Simulation summary

| Formula | Space group | System | Functional | Remark | Result |
|---|---|---|---|---|---|
| Fe5CoPd2Ni2 | P4/mmm | - | MS-PBEl | - | density of states within about 0.4 eV of the Fermi level 0.700 states/eV per atom; spin polarisation near the Fermi level -58.30 %; largest spin moment on one atom 3.076 μB |
| BaPt4In6 | P-6m2 | neutral In vacancy (11-fold site), 33-atom cell | r²SCAN | - | density of states within about 0.4 eV of the Fermi level 0.372 states/eV per atom |
| W2MoSiC4 | P3m1 | - | MS2 | - | density of states within about 0.4 eV of the Fermi level 0.497 states/eV per atom |
| Y3Ir2Pd | C2/m | Ni substituting for Pd, 1 in 4 | optB88-vdW | - | density of states within about 0.4 eV of the Fermi level 0.473 states/eV per atom |
| TiAl2 | I41/amd | mercury substituting for aluminum (next to 6 Al and 6 Ti), sublattice concentration 1/16 | mBEEF | - | density of states within about 0.4 eV of the Fermi level 0.429 states/eV per atom |
| GeSiCSn | Pmm2 | boron substituting for carbon (next to 4 Sn), sublattice concentration 1/8 | GGA-PBEsol | - | density of states within about 0.4 eV of the Fermi level 0.152 states/eV per atom |
| Rb2TiF5 | P4/mmm | - | r²SCAN | - | density of states within about 0.4 eV of the Fermi level 0.266 states/eV per atom; spin polarisation near the Fermi level 100 %; largest spin moment on one atom 0.770 μB |
| HfTiAl4 | F-43m | Ga substituting for Al, 1 in 32 | SCAN+rVV10 | - | density of states within about 0.4 eV of the Fermi level 0.378 states/eV per atom |
| YMo4Cu3O12 | Im-3 | - | HSE06 | - | density of states within about 0.4 eV of the Fermi level 0.329 states/eV per atom |
| Sc2NiGa | P4/mmm | neutral Ga vacancy, 32-atom cell | GGA-PBEsol | - | density of states within about 0.4 eV of the Fermi level 0.681 states/eV per atom |
| FeCo4Ni4 | I4/mmm | palladium substituting for nickel, sublattice concentration 1/12 | GGA-PBEsol | - | density of states within about 0.4 eV of the Fermi level 1.093 states/eV per atom; spin polarisation near the Fermi level -56.13 %; net spin moment of the cell 34.51 μB; largest spin moment on one atom 2.636 μB |
| Ti5Pt3 | Cmmm | - | r²SCAN | - | density of states within about 0.4 eV of the Fermi level 1.153 states/eV per atom |
| CoPdSi4 | R-3m | neutral palladium vacancy defect, supercell size: 24 atoms | rSCAN | - | density of states within about 0.4 eV of the Fermi level 0.260 states/eV per atom |
| TaWMo4RuIr | Pmm2 | - | HSE06 | - | density of states within about 0.4 eV of the Fermi level 0.747 states/eV per atom; highest zone-centre vibration of the computed cell 276.9 cm⁻¹; energy of mixing from W2Mo4RuIr and Ta2Mo4RuIr in the Pmmm structure -6.844 meV/atom |
| Ta3W4Cr | P4/mmm | molybdenum substituting for tungsten (14-fold site), sublattice concentration 1/16 | r²SCAN | - | density of states within about 0.4 eV of the Fermi level 0.555 states/eV per atom |
| D022 NbAl3 | - | hafnium substituting for aluminum (site 1 of 2), sublattice concentration 1/27 | MS-B86bl | - | density of states within about 0.4 eV of the Fermi level 0.195 states/eV per atom |
| Ca2Zn3GaGe4 | C222 | bismuth substituting for germanium (site 1 of 3), sublattice concentration 1/12 | r²SCAN | - | density of states within about 0.4 eV of the Fermi level 0.199 states/eV per atom |
| AgCu2In4 | Fmm2 | - | LDA | - | density of states within about 0.4 eV of the Fermi level 0.380 states/eV per atom |
| Ni5CuGe2 | Pbam | - | SOGGA11 | - | density of states within about 0.4 eV of the Fermi level 0.528 states/eV per atom |
| Fe6Co5Pd | P-3m1 | manganese substituting for cobalt (site 3 of 3), sublattice concentration 1/15 | HISS | doubtful: the cells may be in different spin or electronic states, so their differences needn't come from the stated change | density of states within about 0.4 eV of the Fermi level 0.248 states/eV per atom; spin polarisation near the Fermi level -17.04 %; net spin moment of the cell 90.12 μB; largest spin moment on one atom 3.566 μB |
| CuZn8 | I4/mmm | - | LDA | - | density of states within about 0.4 eV of the Fermi level 0.300 states/eV per atom |
| W4Ru6NiPt | P1 | - | vdW-DF2 | - | density of states within about 0.4 eV of the Fermi level 1.025 states/eV per atom |
| Ni2Cu13 | P-1 | neutral Cu-on-Ni antisite, 30-atom cell | HSE06 | - | density of states within about 0.4 eV of the Fermi level 0.246 states/eV per atom |
| Ta5Al3 | Fmmm | neutral boron interstitial, supercell size: 32 atoms | v2-sregTM | - | density of states within about 0.4 eV of the Fermi level 0.492 states/eV per atom |